crystal  space group  theory  remark  density of states within about 0.4 eV of the Fermi level [states/eV per atom]
tetragonal W2SeO9  P4/mmm  PBE  doubtful: the average over energy may be far from the value at the Fermi level itself, and can even change the other way  0.320